Within DD-RSH-CAM, As_i in rutile MgF2 (remark: a lower state may be missing; this method missed its lab check on levels) is found to have a 0–0 transition energy for electron capture starting from charge state +3 of 7.30 eV, a Franck–Condon relaxation energy on electron trapping by the +3 charge state of 3.75 eV, a mean phonon energy Eph for capture of an electron by the +3 charge state of 53 meV, a lower bound on the Huang–Rhys factor S for electron capture in charge state +3 of 70.9, a classical CC-diagram barrier to nonradiative electron trapping by a defect of charge +3 of 0.84 eV and a PL peak position for radiative electron capture by the +3 charge state of 3.55 eV. Within optB86b-vdW on r²SCAN geometries, neutral Va_Ti in hexagonal titanium boride (TiB2) in P6/mmm, no. 191 (remark: not checked against measurements; may not be converged with the cell's size) is found to have an E_form vs. elemental bulk Ti of 5.27 eV. Within r²SCAN + Boltzmann transport with a constant mean free path, tetragonal thallium copper selenide (TlCu4Se3) in P4/mmm, no. 123 (r2SCAN lattice parameters and atomic positions) (remark: not checked against measurements) is found to have an orbital contribution to the transverse MR ratio (3-axis avg., B·λ = 100 T·nm) of 1.4 %, an orbital contribution to the transverse MR ratio (3-axis avg., B·λ = 1000 T·nm) of 58 %, an orbital Δρ/ρ (B ∥ I, three-axis average, Bℓ = 100 T nm) of 0.79 % and an orbital Δρ/ρ (B ∥ I, three-axis average, Bℓ = 1000 T nm) of 28 %. Within HSE06 ΔSCF on r²SCAN+rVV10 geometries, a C atom (bonded to 3 H and N; one of 2 alike) of intact adsorbed HNMe2 on hydroxylated monoclinic HfO2(-111), with 2.3 terminal OH and 2.3 bridging OH per nm² (coverage 0.76 per nm²) (remark: its lab check passed, but had no case like this) is found to have a C 1s binding energy (referenced to the vacuum level of the adsorbate-free surface, calibrated to one measured line) of 290.66 eV. Within LAK on r²SCAN geometries, an O atom (bonded to 3 In and 1 Ga; 3.43 Å from the defect) at interstitial H (charge +1; as a hydroxyl; nearest metals Zn at 2.4 Å, Ga at 2.5 Å, In at 2.6 Å, In at 2.9 Å and Ga at 3.0 Å) in amorphous In-Ga-Zn oxide (In:Ga:Zn = 3:2:1) (remark: such values missed their lab check; a learned potential made the glass) is found to have an oxygen-17 quadrupolar coupling C_Q of -2.32 MHz. The reaction [C5H6N]* + Ru(tmm)(CO)3 → [C5H6N]Ru(tmm)(CO)2* + CO (Ru(tmm)(CO)3 = tricarbonyl(trimethylenemethane)ruthenium) at a full inhibitor layer of pyridine (bound by pyridine + H* → C5H6N*; 1.4 per nm²), less one molecule per cell, on amorphous TiO2 with 4.1 OH per 100 Å² of surface (1.46 nm² periodic slab, gas held at 10 Pa) was studied in transition-state theory on r²SCAN+rVV10 (remark: not checked against measurements; a product has no bond to the surface, and might desorb; an unconfirmed saddle; one patch of a glass that a learned potential made; with estimated vibrations), where its lg(r_net / s⁻¹) per site, competing pathways excluded, T = 150 °C equals -18.5, its lg(r_net / s⁻¹) per site, competing pathways excluded, T = 250 °C equals -15.2 and its lg(r_net / s⁻¹) per site, competing pathways excluded, T = 350 °C equals -12.9. Within r²SCAN on r²SCAN+rVV10 geometries, a C atom (in CH3; bonded to 3 H, and to Si of the surface) of reacted InMe3 (split into C2H6In (on N) and CH3 (on Si)) on amorphous Si3N4 with 4.3 NH2 and 4.3 NH per nm² (coverage 0.86 per nm²) (remark: one small patch, and a learned potential made the glass; the surface is metastable, as it has a lower form; other products may be lower) is found to have a Bader atomic charge q(C) in the electronic ground state of -0.73 e, a q_Bader(C) with the core hole (hole charge included) of -1.42 e and a gain in QTAIM electron population of the adsorbate due to the core hole (exaggerates the charge transfer) of 0.22. gaseous PMe2(OtBu) (name: (tert-butoxy)dimethylphosphine) was studied in ωB97M-V without VV10//ωB97X-D3(BJ) (remark: not checked against measurements), where its isotropic static electronic polarizability equals 16.1 Å3.